Calculated properties

crystal  symmetry  functional  result
LaPb$_{2}$  I4$_{1}$/amd, no. 141  PBEsol  density of states within about 0.2 eV of the Fermi level 0.573 states/eV per atom
HfZr$_{3}$Hg$_{2}$  P4mm, no. 99  HSE06  density of states within about 0.2 eV of the Fermi level 0.655 states/eV per atom; shear modulus (Hill average) 47.67 GPa; Young's modulus (Hill average) 125.3 GPa; elastic constant C11 174.6 GPa; elastic constant C12 62.68 GPa; elastic constant C13 101.2 GPa